According to r2SCAN meta-GGA, a (110)-oriented slab of C3 Hf3 N2 Nb2 (film thickness ~9 Å, plane indexed on the ordered lattice, B replacing the outermost C atoms) has a density of states within about 0.2 eV of the Fermi level of 0.234 states/eV per atom.